| crystal | space group | system | functional | remark | result |
|---|---|---|---|---|---|
| quartz (silicon dioxide) | #154 | substitutional Ga on the Si site paired with substitutional As on the Si site, charge +1, spin 1/2, about C1 symmetry, nucleus: O with 2 Si at 1.59 to 1.63 Å, 2.55 Å from the atom with the most spin | r2SCAN on HSE06 geometries | HSE06, which gave the structure, may spread the hole too far | nuclear quadrupole coupling constant of ¹⁷O -4.49 MHz; spin-up minus spin-down electron count in the atom's Voronoi cell 0.076 electrons |
| monoclinic zirconium oxide | - | substitutional Y on the Zr site, charge 0, spin 1/2, about C1 symmetry, nucleus: O with 2 Zr at 2.17 to 2.19 Å and 1 Y at 2.37 Å, with the most spin | r2SCAN on HSE06 geometries | a lower, rearranged state exists | nuclear quadrupole coupling constant of ¹⁷O -12.1 MHz; spin-up minus spin-down electron count in the atom's Voronoi cell 0.682 electrons |
| zircon-type hafnium orthosilicate | - | substitutional Ti on the Hf site paired with substitutional P on the Si site, charge -1, spin 1, about Cs symmetry, nucleus: O with 1 Si at 1.60 Å, 1 Hf at 2.12 Å and 1 Ti at 2.13 Å, 2.13 Å from the atom with the most spin | r2SCAN on HSE06 geometries | - | nuclear quadrupole coupling constant of ¹⁷O -2.74 MHz; spin-up minus spin-down electron count in the atom's Voronoi cell 0.042 electrons |
| α-aluminium oxide | #167 | O vacancy defect paired with substitutional Ca on the Al site, charge +2, spin 1/2, about C1 symmetry, nucleus: O with 4 Al at 1.86 to 2.00 Å, 2.61 Å from the atom with the most spin | r2SCAN on HSE06 geometries | - | nuclear quadrupole coupling constant of ¹⁷O 2.21 MHz; spin-up minus spin-down electron count in the atom's Voronoi cell 0.033 electrons |
| ordered Hf0.5Zr0.5O2 | #7 | substitutional W on the Hf site paired with substitutional Al on the Hf site, polar orthorhombic phase, Hf and Zr in alternate (001) planes, charge -2, spin 3/2, about C1 symmetry, nucleus: O with 1 Zr at 2.11 Å, 1 W at 2.13 Å and 1 Hf at 2.14 Å, 2.13 Å from the atom with the most spin | HSE06 | the sign means little, as η is near 1 | nuclear quadrupole coupling constant of ¹⁷O -2.12 MHz; electric field gradient asymmetry parameter 0.97 |
| monoclinic HfO2 | P21/c | Lu on Hf's site next to Ta on Hf's site, charge +1, spin 1/2, about C1 symmetry, nucleus: O with 3 Hf at 2.06 to 2.16 Å, 2.65 Å from the atom with the most spin | HSE06 | the sign means little, as η is near 1 | nuclear quadrupole coupling constant of ¹⁷O -1.03 MHz; electric field gradient asymmetry parameter 1 |
| rutile (titania) | - | substitutional Tc on the Ti site, charge +2, spin 1/2, about C2 symmetry, nucleus: O with 3 Ti at 1.87 to 2.00 Å, 4.6 Å from the atom with the most spin, mean of 4 alike | r2SCAN on HSE06 geometries | - | nuclear quadrupole coupling constant of ¹⁷O 1.38 MHz; spin-up minus spin-down electron count in the atom's Voronoi cell 0.002 electrons |
| monoclinic gallia | - | interstitial O paired with substitutional Ti on the Ga site, charge 0, spin 1/2, on the Ga site with 6 O at a mean 2.00 Å, about C1 symmetry, nucleus: O with 3 Ga at 1.81 to 1.96 Å, 4.35 Å from the atom with the most spin | r2SCAN on HSE06 geometries | this charge is never the stable one | nuclear quadrupole coupling constant of ¹⁷O 6.25 MHz; spin-up minus spin-down electron count in the atom's Voronoi cell 0.034 electrons |